DFT results

| compound | system | functional | remark | result |
|---|---|---|---|---|
| hydroxylated (0001) surface of α-Al2O3 at a bridging OH coverage of 15.3 nm⁻² | band of the bend of CH bonded to two C and Ru (the 2nd highest in wavenumber of 7 such; one mode per cell) at the reacting site after the step Ru(chd)(CO)3 → Ru(chd)(CO)2* + CO (chd = 1,3-cyclohexadiene), 1.4 nm² cell | r²SCAN+rVV10 | not checked against measurements; the product may have lower forms | absolute IR intensity A per cell (E-field perpendicular to the surface) 0.6 km/mol |
| hydroxylated α-cristobalite SiO2(101) (single silanols, 4.9 OH/nm²) | band of the Si-O stretch of OH bonded to Si (one mode per cell) at the reacting site after the step Hf-O-H* + Hf(NMe2)4 → Hf-O-Hf(NMe2)3* + HNMe2 (earlier: HfCl4 binds at O-H and loses Cl as HCl, then H2O replaces the grafted group's Cl with OH, releasing HCl (three times)), 1.6 nm² cell | r²SCAN+rVV10 | not checked against measurements; the product may have lower forms | absolute IR intensity A per cell (E-field perpendicular to the surface) 32 km/mol |
| dimerized Si(100)-(2×1) slab with one Si–NH2 and one Si–H bond per dimer (all Si–NH2 on the same side of the row) | band of the scissor of NH2 bonded to Si (2 modes per cell) at the reacting site after the step N-H* + SiMe3(NMe2) → N-SiMe3* + HNMe2, 1.2 nm² cell | rev-vdW-DF2 | not checked against measurements; the product may have lower forms | absolute IR intensity A per cell (E-field perpendicular to the surface) 8.2 km/mol |
| β-Si3N4(10-10) with 4.5 NH2 and 4.5 NH per nm² | band of the N-H stretch of hydrogen-bonded NH bonded to two Si (one mode per cell) at the reacting site after the step N-H* + SiMe3(NMe2) → N-SiMe3* + HNMe2, 1.3 nm² cell | DFT (PBEsol) | not checked against measurements; the product may have lower forms; rough, from few k-points | IR band intensity per simulation cell (sum over both field directions parallel to the surface) 460 km/mol |
| Ru(0001)-(2×2)-O (hcp hollow, 1/4 ML) | band of the C-H stretch of CH3 bonded to three Ru (the higher in wavenumber of 2 such; one mode per cell) at the reacting site after the step AlMe3 → AlMe2* + Me*, 1.0 nm² cell | DFT (PBEsol) | not checked against measurements; the product may have lower forms | absolute IR intensity A per cell (E-field perpendicular to the surface) 0.0 km/mol |
| Ir(111) (clean) | band of the C-O stretch of CO bonded to three Ir (one mode per cell) at the reacting site after the step CoCp(CO)2 → Co(C5H5)(CO)* + CO*, 1.0 nm² cell | rev-vdW-DF2 | not checked against measurements; the product may have lower forms | absolute IR intensity A per cell (E-field perpendicular to the surface) 39 km/mol |
| hydroxylated monoclinic HfO2(-111), with 2.3 terminal OH and 2.3 bridging OH per nm² | band of the bend of OH bonded to two Hf (the 2nd highest in wavenumber of 4 such; 2 modes per cell) at the reacting site after the step (O)2HfCl2* + H2O → (O)2HfCl(OH)* + HCl (earlier: HfCl4 binds at O-H and loses Cl as HCl, then the grafted group loses Cl as HCl to another O-H), 1.3 nm² cell | rev-vdW-DF2 | not checked against measurements; the product may have lower forms | absolute IR intensity A per cell (E-field perpendicular to the surface) 50 km/mol |